Computed values

| crystal | space group | system | method | remark | result |
|---|---|---|---|---|---|
| rhombohedral lanthanum aluminate | R-3c | Si on the Al site next to a La monovacancy, in its lowest form at each charge | DD-r2SCAN | rough, as the host's stress is far from linear; not checked against measurements | lowest principal elastic dipole moment at charge -2 and EF = Ev (positive sign: defect expands the lattice) -11.2 eV; intermediate principal double-force moment of the defect (elastic dipole, positive = expansive), charge -2, Fermi level at the top of the valence band -11.2 eV; elastic dipole tensor, max. principal value (q = -2, EF at VBM, > 0 for expansion) -3.5 eV |
| O vacancy near the amorphous HfO2/amorphous InGaZn4O7 interface | - | 1.8 Å into the amorphous InGaZn4O7 from interface 1 | TASK | one site in one model; one charge is only metastable; the glass itself may hold the carrier; a lower structure may be missing; the same calculation in HSE06 missed its lab check | Fermi level above the amorphous InGaZn4O7 VBM at which charge states +2 and 0 have equal formation energy 2.37 eV |
| the reactant complex of the gas-phase protolysis Ti(NH2)Br3 + NH3 → Ti(NH2)2Br2 + HBr | - | singlet | PW6B95-D3(BJ)//ωB97X-D3(BJ) | not checked against measurements | enthalpy relative to the separated reactants at 298 K -64.8 kJ/mol |
| adsorbate-free Ge(100) with buckled Ge-Ge dimers in a p(2×2) arrangement | - | C atom (bonded to 2 C and O) of intact adsorbed hexafluoroacetylacetone (enol), coverage 0.78 per nm² | r2SCAN ΔSCF on r2SCAN+rVV10 geometries | not checked against measurements; less sure, as electrons probably drifted into a level that the hole pulls down | C 1s core-level shift vs. gas-phase hexafluoroacetylacetone (reference C bonded to O and 2 C, 1.23, 1.43 and 1.54 Å from its non-H neighbours) -3.55 eV; final-state (screening) part of the C 1s shift (relative to C bonded to O and 2 C in gaseous Hhfac, 1.23, 1.43 and 1.54 Å from its heavy neighbours) -2.23 eV |
| β-phase Ga2O3 (C2/m) at a doping level of 3.2×10²¹ cm⁻³ (Re substituting for 8.33% of the Ga atoms) | - | periodic array of neutral dopants, site beside 6 O, at the undoped r2SCAN lattice | DFT-r2SCAN | not checked against measurements | mean Δa/a0 (free cell) 0.738 %; lattice strain along a if the cell were freed 0.413 %; relaxed-cell strain along b 1.385 %; strain normal to the plane of a and b with the cell unconstrained 0.417 %; relative change in lattice parameter per unit dopant concentration 2.33 Å3; computed lattice-strain contribution to the doping-induced band gap change -0.169 eV |
| aqueous conversion of [Ce(C2H6O2)(H2O)6]³⁺ (dodecahedral, doublet, ligand bound by 2 alcohol OH, protonated at coordinated alcohol O ×2) to [Ce(C2H6O2)(H2O)8]³⁺ (capped square antiprismatic, doublet, ligand bound by 1 alcohol OH, protonated at alcohol O and coordinated alcohol O) | - | balanced by liquid water; ligand, in any protonation state: ethylene glycol | ωB97M-V/SMD//B3LYP-D4 with 12 explicit outer waters and a learned potential's vibrations | not checked against measurements; unsure by about 10 kJ/mol | ΔG⦵ at 25 °C 21.0 kJ/mol |
| hydroxylated (111) surface of MgO bearing 13.1 bridging OH groups per nm², following replacement of 13.1 of these groups per nm² with bromine | - | removal of one surface atom as MgBr2(g), 0.92 nm² cell | rev-vdW-DF2//r2SCAN+rVV10 | not checked against measurements; a rebuilt layer, which a real surface needn't reach; an upper bound | E_rem, lowest value among the sites found, any ligands sourced from the surface 2.31 eV |
| amorphous-phase Ga2O3 | - | O atom (of a hydroxyl; neighbours Ga at 1.83 Å (which has 4 O), Ga at 1.94 Å (4 O); H at 1.006 Å; 1.01 Å from the defect) at interstitial H (charge +1; as a hydroxyl; nearest metals Ga at 2.3 Å, Ga at 2.4 Å, Ga at 2.4 Å, Ga at 2.5 Å and Ga at 2.9 Å) | DFT-r2SCAN | not checked against measurements; a learned potential made the glass; without the cell's charged background, about 0.2 eV higher per unit of positive charge; with the core hole its sign may differ | initial-state O 1s core-level binding energy shift relative to the O average in the defect-free film 0.53 eV; initial-state O 1s core-level binding energy shift relative to the same atom in the defect-free structure 1.22 eV |
| GaN(10-10) with one NH2 on each top Ga and one H on each top N, with adsorbed CF2 | - | coverage 1.01 per nm², intact | rev-vdW-DF2//r2SCAN+rVV10 | not checked against measurements; at best metastable, as a reacted form is lower in r2SCAN+rVV10 | adsorption energy E_ads (negative = exothermic) -1.12 eV |
| transition structure for formation of MoF4I and SiH2FI via gas-phase ligand exchange of MoF5 with SiH2I2 | - | doublet path | ωB97X-D3(BJ) | - | length of the breaking Mo–F bond 2.10 angstrom; MBO of the breaking Mo–F bond 0.34; length of the breaking Si–I bond 2.76 angstrom; MBO of the breaking Si–I bond 0.59; d(Mo–I) of the forming bond 2.72 angstrom; Mayer bond order of the incipient Mo···I bond 0.85 |
| TiN(111) with a complete NH monolayer at the would-be N positions | - | C atom (in C2H6Al; bonded to 3 H and Al; one of 2 alike) of the adsorbed product of the step N-H* + AlMe3 → N-AlMe2* + CH4, coverage 1.08 per nm² | RPBE ΔSCF on r2SCAN+rVV10 geometries | not checked against measurements; an idealized termination; the product may have lower forms; the hole is probably overscreened in this small cell | ΔBE(C 1s) vs. C bonded to 3 H and Al in AlMe3(g) (adsorbate-free surface work function added) -3.11 eV |
| Ga vacancy point defect near the junction of GaN(0001) and Al0.5Ga0.5N lattice-coherent with it in the plane | - | 3.5 Å into the Al0.5Ga0.5N from interface 2, the N face, (000-1), of GaN against Al0.5Ga0.5N, at a site bonded to 4 N | HISS | one site in one model; a metastable level in HSE06; a broken-symmetry spin state; the same calculation in HSE06 missed its lab check | (+1/0) charge transition level above the VBM of GaN 1.23 eV |
| extra Y atom in hydrogenated amorphous silicon carbide (SiC:H) with 42% H | - | Fermi level at mid-gap | HSE06 on r2SCAN geometries | not checked against measurements; the glass is a bond-switching model | preferred charge state 1 e |
| baddeleyite (zirconia) | - | C on the O site, on the O site with 4 Zr neighbours at a mean 2.21 Å, net spin 1 μB at charge +1 and 0 μB at charge 0, in a metastable form at charge +1 | DD-r2SCAN | one charge is never the lowest (negative U); the host also self-traps holes; such barriers missed their lab check, and real ones can be far lower | classical hole capture barrier at charge 0 from the configuration coordinate diagram 1.02 eV; activation barrier for capture of a hole at charge 0, Marcus model 0.94 eV |
| 4H-silicon carbide | - | Be on the Si site next to N on the C site, in its lowest form at each charge | DD-r2SCAN | not checked against measurements | relaxation volume at charge -1, Fermi level at the top of the valence band -3.6 Å3; ΔV_rel (q = -1, EF = EC) -4.1 Å3; strain derivative of the defect formation energy, dE_f/dε, for biaxial tension in the (001) plane, q = -1, EF at the VBM 148 meV/%; strain derivative of the defect formation energy under uniaxial tension along [100], charge state -1, Fermi level at the VBM 59 meV/% |
| a single Sb adatom at a close-packed step of Au(100) | - | - | transition-state theory on RPBE with r2SCAN+rVV10's prefactor | the same calculation in r2SCAN+rVV10 missed its lab check on barriers; the prefactor is assumed, and may be tenfold off | step-down rate per path via exchange with a step-edge atom at 25 °C 0.034 s⁻¹; step-down rate per path via exchange with a step-edge atom at 100 °C 20 s⁻¹; step-down rate per path via exchange with a step-edge atom at 250 °C 29000 s⁻¹; step-down rate per path via exchange with a step-edge atom at 400 °C 1.7e+06 s⁻¹ |
| the reaction Ni(CH2CHCH2)(Cp)* → Ni(CH2CHCH)(Cp)* + H* on Ni-terminated δ-Ni2Si(100) (axes b < a < c) precovered with 1.9 CH2CHCH2 per nm² | - | 1.05 nm² cell | optB88-vdW//rev-vdW-DF2 | the same calculation in rev-vdW-DF2 missed its lab check on clean surfaces' barriers; the layer rearranges into a higher form than its reference, and a lower one may exist; it binds differently on the clean surface | ΔΔE_TS (covered − clean, each vs. gas phase) 1.37 eV |
| amorphous In-Ga oxide (In:Ga = 1:2) | - | In atom (with a share of the trapped electrons; neighbours O at 2.10, 2.10 and 2.19 Å; nearest metal Ga at 2.67 Å; 1.67 Å from the defect) at an O vacancy (charge 0; the missing O was bonded to 1 In and 2 Ga; nearest metals In at 1.7 Å, Ga at 1.8 Å, Ga at 2.8 Å, Ga at 3.1 Å and In at 3.3 Å) | DFT-r2SCAN | not checked against measurements; a learned potential made the glass; includes a lasting rearrangement of the glass; with the core hole its sign may differ | initial-state In 1s core-level binding energy shift relative to the In average in the defect-free film 0.43 eV; initial-state In 1s core-level binding energy shift relative to the same atom in the defect-free structure 0.34 eV |
| NH2NH on the methylcyclopentadienyl-modified Rh(211) slab (initial MeCp surface density 1.7 per nm²) | - | 1.78 nm² cell | RPBE//rev-vdW-DF2 | the same calculation in rev-vdW-DF2 missed its lab check on clean surfaces; the layer has a lower arrangement that the search missed | formation energy referenced to gas-phase NH3 and H2 1.34 eV |
| hydroxylated α-Al2O3(0001), with 15.3 bridging OH per nm² | - | reaction O-H* + As(NMe2)3 → O-As(NMe2)2* + HNMe2 (first ligand exchange), 1.37 nm² cell | rev-vdW-DF2//r2SCAN+rVV10 | r2SCAN+rVV10 missed its lab check on barriers | activation energy from the adsorbed state 1.04 eV; ΔETS (vs. separated reactants) 0.39 eV; reverse activation energy relative to the adsorbed products 0.02 eV |
| H interstitial in 3:1:2 (In:Sn:Zn) amorphous In-Sn-Zn oxide | - | mean over samples | DFT-r2SCAN | a learned potential made the glass; not checked against measurements; the RPA puts such levels lower in energy | (+1/-1) transition level below the conduction band minimum (most stable site for each charge state, hydride only for charge -1) -1.34 eV |
| acid dissociation [Hf(C6H4O2)2(H2O)3] ⇌ [Hf(C6H4O2)2(OH)(H2O)2]⁻ + H⁺ in water | - | ligand, in any protonation state: catecholate | r2SCAN-D4/SMD//B3LYP-D4 with 12 explicit outer waters | the same calculation in ωB97M-V/SMD missed its lab check; the method's mean absolute error on like measurements is 2.6 log units | acid dissociation exponent at 25 °C 3.9 |
| aluminum antimonide (AlSb) | - | Bi on the Al site | DFT-HSE06 | spin-orbit coupling matters here, and is left out; a charge may not be stable | (+2/+1) double donor level above the valence band 0.19 eV; (+2/+1) double donor level below the conduction band 1.57 eV |
| fivefold site of FeF3(01-12) | - | reaction Fe* + 3 F* + 2 CH4(g) → Fe vacancy + FeF(CH3)2(g) + 2 HF(g) at a top Fe atom (originally bonded to 5 F), 1.33 nm² cell | HSE06-D3(BJ)//r2SCAN+rVV10 | r2SCAN+rVV10 missed its lab check on which materials etch | total reaction energy per atom removed 6.85 eV |